crystal; space group; functional; result
CrTaNbO6; P42nm; r2SCAN+U; "Cr-site μ_spin magnitude (incl. SOC) 2.51 μ_B; Nb-site μ_spin magnitude (incl. SOC) 0.37 μ_B"
Rb2UIBr5; Cm; r2SCAN+U; "U-site μ_spin magnitude (incl. SOC) 1.85 μ_B; total m_s (with SOC) 1.90 μB per formula unit"
Os2OBr8; C2/m; r2SCAN+rVV10; Os-site μ_spin magnitude (incl. SOC) 0.75 μ_B
PdPt3; Pm-3m; r²SCAN; "Pd-site μ_spin magnitude (incl. SOC) 0.00 μ_B; Pt-site μ_spin magnitude (incl. SOC) 0.00 μ_B; total m_s (with SOC) 0.00 μB per formula unit"
MnPtZnGa; I-4m2; r²SCAN; Mn-site μ_spin magnitude (incl. SOC) 3.84 μ_B
Co2Ta2O7; C2/m; r2SCAN+U; Co-site μ_spin magnitude (incl. SOC) 2.59 μ_B
NiPt2Au; R-3m; r²SCAN; "Ni-site μ_spin magnitude (incl. SOC) 1.13 μ_B; Pt-site μ_spin magnitude (incl. SOC) 0.20 μ_B; total m_s (with SOC) 1.46 μB per formula unit"
HgMnTe2; R3m; r2SCAN+rVV10; "Mn-site μ_spin magnitude (incl. SOC) 3.72 μ_B; Te-site μ_spin magnitude (incl. SOC) 0.17 μ_B; total m_s (with SOC) 3.26 μB per formula unit"
NaPb2VF8; P-1; r2SCAN+U; V-site μ_spin magnitude (incl. SOC) 1.53 μ_B
Cu2HgMnSe4; I-42m; r²SCAN; "Cu-site μ_spin magnitude (incl. SOC) 0.25 μ_B; Mn-site μ_spin magnitude (incl. SOC) 3.85 μ_B; total m_s (with SOC) 3.01 μB per formula unit"
MgReF6; R-3; r²SCAN; "Re-site μ_spin magnitude (incl. SOC) 1.46 μ_B; total m_s (with SOC) 2.94 μB per formula unit"
EuAtBr; Pnma; r2SCAN+rVV10; "Eu-site μ_spin magnitude (incl. SOC) 6.90 μ_B; total m_s (with SOC) 6.98 μB per formula unit"
YW2MoO8; P2/c; r2SCAN+U; "W-site μ_spin magnitude (incl. SOC) 0.40 μ_B; Mo-site μ_spin magnitude (incl. SOC) 1.70 μ_B"
spinel Yb2MnSe4; -; r2SCAN+rVV10; "Yb-site μ_spin magnitude (incl. SOC) 0.55 μ_B; Mn-site μ_spin magnitude (incl. SOC) 4.22 μ_B; total m_s (with SOC) 3.93 μB per formula unit"
Tl5NpSe4; C2/m; r2SCAN+rVV10; "Np-site μ_spin magnitude (incl. SOC) 3.43 μ_B; total m_s (with SOC) 3.60 μB per formula unit"
Ba2SrNpS6; P2_1/c; r2SCAN+rVV10; Np-site μ_spin magnitude (incl. SOC) 1.42 μ_B
HfCo3Ga2; Cmmm; r²SCAN; Co-site μ_spin magnitude (incl. SOC) 1.06 μ_B
Co3Ir2Pt2; C2/m; r²SCAN; "Co-site μ_spin magnitude (incl. SOC) 2.11 μ_B; Ir-site μ_spin magnitude (incl. SOC) 0.35 μ_B; Pt-site μ_spin magnitude (incl. SOC) 0.30 μ_B; total m_s (with SOC) 7.27 μB per formula unit"
AgPbH2Cl8; P-1; r2SCAN+rVV10; Ag-site μ_spin magnitude (incl. SOC) 0.38 μ_B
MnCr3Te8; R-3m; r2SCAN+rVV10; "Mn-site μ_spin magnitude (incl. SOC) 3.52 μ_B; Cr-site μ_spin magnitude (incl. SOC) 2.98 μ_B; Te-site μ_spin magnitude (incl. SOC) 0.19 μ_B; total m_s (with SOC) 10.79 μB per formula unit"
Zr3Ti3Au2; Pmm2; r²SCAN; Ti-site μ_spin magnitude (incl. SOC) 0.47 μ_B
Na3Ca2US6; C2/m; r²SCAN; U-site μ_spin magnitude (incl. SOC) 1.10 μ_B
Ta6CoRu5; C2/m; r²SCAN; Co-site μ_spin magnitude (incl. SOC) 1.58 μ_B
Pd9Ag2Au; P4/mmm; r²SCAN; "Pd-site μ_spin magnitude (incl. SOC) 0.20 μ_B; total m_s (with SOC) 1.76 μB per formula unit"
Na2TlSnBr6; R3; r2SCAN+rVV10; Sn-site μ_spin magnitude (incl. SOC) 0.22 μ_B
NaMnPaN3; C2/m; r²SCAN; Mn-site μ_spin magnitude (incl. SOC) 2.86 μ_B
CsCrPuCl6; C2; r2SCAN+U+rVV10; "Cr-site μ_spin magnitude (incl. SOC) 3.44 μ_B; Pu-site μ_spin magnitude (incl. SOC) 4.52 μ_B"
Cs2TlTiCl6; P-1; r2SCAN+U+rVV10; "Ti-site μ_spin magnitude (incl. SOC) 0.83 μ_B; total m_s (with SOC) 1.00 μB per formula unit"
NaTlOsF6; P312; r²SCAN; "Os-site μ_spin magnitude (incl. SOC) 0.94 μ_B; total m_s (with SOC) 1.88 μB per formula unit"
EuNp4N5; R-3m; r²SCAN; "Eu-site μ_spin magnitude (incl. SOC) 6.53 μ_B; N-site μ_spin magnitude (incl. SOC) 0.16 μ_B; total m_s (with SOC) 19.95 μB per formula unit"
KAgPaTe3; Cmcm; r2SCAN+rVV10; Pa-site μ_spin magnitude (incl. SOC) 0.99 μ_B
Rb3Pa2PuTe6; C2/m; r2SCAN+rVV10; "Pa-site μ_spin magnitude (incl. SOC) 1.32 μ_B; Pu-site μ_spin magnitude (incl. SOC) 5.14 μ_B; total m_s (with SOC) 8.69 μB per formula unit"